First-principles data

Compound & Space group & Method & Magnetic moment per atom [μB per atom] \\
\hline
monoclinic calcium nitride & C2/m, #12 & DFT (r2SCAN) & 0.00 \\